Calculated properties

We ran r2SCAN meta-GGA on monoclinic Mg2Sn2SiO8 (space group No. 12) and found that its average nearest-neighbor distance at the 6-coordinate Mg site is 2.116 angstrom.

When orthorhombic BAl3N2As2 (space group No. 35) is calculated with HSE12s, the computed VBM–CBM gap is 0.00 eV.

We ran r2SCAN meta-GGA on tetragonal Li4TiS4 (space group No. 121) and found that its bulk modulus B_0 is 27 GPa.

We ran TASK on C10H18Br2N4S2Sn (space group P-1) and found that its computed VBM–CBM gap is 4.29 eV.

We ran SCAN on hexagonal TiMoS2Te2 (space group No. 187) (remark: doubtful: it includes the strain energy of another functional's geometry) and found that its E_f is -0.68 eV atom⁻¹.

We ran WC on orthorhombic MnFePtNi (space group No. 47) and found that its DOS near E_F (about ±0.4 eV) is 0.834 states/eV per atom and its max. atomic spin moment m_s is 3.251 Bohr magnetons.

When rhombohedral PdZnO2 (space group No. 166) is calculated with vdW-DF3-opt2, the DOS near E_F (about ±0.2 eV) is 0.677 states/eV per atom and the mean carrier speed at the Fermi energy is 3.776 10⁵ m/s.

We ran GW (G₀W₀@r2SCAN) on rhombohedral MgZn3SeTe3 (space group No. 160) (in the MgCd3SeTe3 lattice) and found that its computed VBM–CBM gap is 1.95 eV.

When tetragonal Zr2MoGe2 (space group No. 127) is calculated with revTPSS (remark: doubtful: the k-mesh, or the interpolation on it, may be too coarse), the DOS near E_F (about ±0.2 eV) is 0.275 states/eV per atom.

We ran DFT-LDA on trigonal TiV3S2Se4Te2 (space group No. 156) and found that its computed VBM–CBM gap is 0.00 eV.

We ran DFT-LDA on trigonal NbTiSnS6 (space group No. 156) and found that its DOS near E_F (about ±0.2 eV) is 0.305 states/eV per atom.

We ran HSE06 hybrid DFT on CsK3S2 (space group P-4m2) and found that its E_f is -1.09 eV atom⁻¹.

When tetragonal LaNiGeN (space group No. 129) is calculated with PBEsol+DMFT, the largest lasting magnetic moment of any d shell in the paramagnetic regime is 0.083 Bohr magnetons, the largest unscreened (instantaneous) d-shell local moment is 0.989 Bohr magnetons and the quasiparticle mass enhancement is 1.208.

We ran revTPSS on orthorhombic MoPt (space group No. 51) (uniaxial strain ∥ [100]: -1%) and found that its DOS near E_F (about ±0.2 eV) is 0.722 states/eV per atom and its mean carrier speed at the Fermi energy is 3.713 10⁵ m/s.

When rhombohedral Ba2LaTaO6 (space group No. 148) is calculated with HSE06 hybrid DFT (remark: doubtful: the cells may differ in a second way, such as a distortion that only some of them made, so their differences needn't come from the stated change), the computed VBM–CBM gap is 5.17 eV.

When tetragonal Fe3GaAl2 (space group No. 123) is calculated with HSE06 hybrid DFT (remark: doubtful), the DOS near E_F (about ±0.2 eV) is 0.166 states/eV per atom and the spin polarisation near the Fermi level is 19.65 %.

When monoclinic BaSrIr2Rh4In8 (space group No. 10) is calculated with DFT (PBEsol), the DOS near E_F (about ±0.4 eV) is 0.526 states/eV per atom.

We ran r2SCAN meta-GGA on monoclinic In2SnGeS4 (space group No. 10) and found that its DOS near E_F (about ±0.2 eV) is 0.388 states/eV per atom.

When orthorhombic Sc3HfN4 (space group No. 65) is calculated with r2SCAN meta-GGA, the DOS near E_F (about ±0.2 eV) is 0.138 states/eV per atom.

We ran DFT (PBEsol) on monoclinic Ba2CuAuAs2 (space group No. 12) (+2.25% shear deformation between [010] and [100]) and found that its average distance from each atom to its closest neighbor is 2.779 angstrom, its shortest As nearest-neighbour distance is 2.443 angstrom and its d_max from As to its first coordination shell is 2.624 angstrom.

We ran MS-B86bl on PdTiNi2Ge2 (space group P-6m2) and found that its E_f is -0.27 eV atom⁻¹.

We ran DFT (PBEsol) on monoclinic MnPd2Ni6 (space group No. 12) and found that its magnetization M is 0.88 μB/atom.

We ran DFT (PBEsol) on In2Al3PAs4 (space group Imm2) and found that its computed VBM–CBM gap is 1.00 eV.

When rutile RuO2 (+1% (110) biaxial strain, out-of-plane dimension fixed) is calculated with WC, the DOS near E_F (about ±0.2 eV) is 0.599 states/eV per atom.

When orthorhombic Sr3ZrTi2O9 (space group No. 65) (external pressure of 6 GPa) is calculated with B3LYP, the computed VBM–CBM gap is 4.09 eV.

We ran r2SCAN meta-GGA on Ti5In4Ga (space group P4/mmm) and found that its average volume per atom is 18.3 Å³ per atom.

We ran DFT (PBEsol) on tetragonal ordered Ta0.75Nb0.25Mo (space group No. 123) and found that its E_f is -0.17 eV atom⁻¹.

We ran r2SCAN meta-GGA on monoclinic Ni4Pd3In3 (space group No. 10) and found that its bulk modulus B_0 is 133 GPa.

We ran DFT-LDA on Pb2CdSnTe4 (space group R3m) (at 1.5 GPa) (remark: doubtful: the gap is so narrow that the bands may be crossed or inverted) and found that its computed direct band gap is 0.554 eV.

When Hf2SnS4Se2 (space group P3m1) (+1.5% biaxial strain in the (0001) plane) is calculated with rev-vdW-DF2, the strong optical absorption onset E_onset at 10 μm⁻¹ is 1.765 eV, the reflectance R at λ = 589 nm is 39.69 %, the refractive index at a wavelength of 589 nm is 4.074, the imaginary refractive index (589 nm) is 1.130, the refractive index at a wavelength of 193 nm is 1.852 and the imaginary refractive index (193 nm) is 2.438.

When UAsTe (I4/mmm) is measured, the ordered moment is 1.29 μB (for U, neutron diffraction). We ran AM05 on UAsTe (space group P4/nmm) and found that its DOS near E_F (about ±0.2 eV) is 2.681 states/eV per atom, its spin polarisation near the Fermi level is 86.48 % and its max. atomic spin moment m_s is 2.094 Bohr magnetons.

We ran N12 on tetragonal TiNi2Pt (space group No. 123) (ε_biax = -3% in the (001) plane) and found that its computed VBM–CBM gap is 0.00 eV.